Calculated properties

Task: estimate the r2SCAN+rVV10 result for a gain peak (mostly the symmetric N-H stretch of NH2 bonded to Si) in the infrared difference spectrum (after less before, reacting groups only, field normal to the surface, 20 cm-1 line width) of the step NH3(g) → NH2* + H* (at the two atoms of one dimer (bare Si and bare Si)) on bare Si(001)-2×1 (2.4 nm² supercell) (remark: the product may have lower forms).
Answer: harmonic vibrational frequency 3517 1/cm

Q: What does r2SCAN+rVV10 give for the band of the C-C stretch of CH3 bonded to C (mixed with the wag of CH2 bonded to C and Si; one mode per cell) at the reacting site after the step O-H* + Si(nPr)Cl3 → O-Si(nPr)Cl2* + HCl on a-SiO2 (4.1 OH/nm²) (1.5 nm² supercell) (remark: such values missed their lab check in r2SCAN+rVV10; one small patch, and a learned potential made the glass; the product may have lower forms)?
A: The harmonic vibrational frequency is 1044 1/cm and the harmonic wavenumber ν̃ of the deuterated analogue (D instead of H) is 862 1/cm.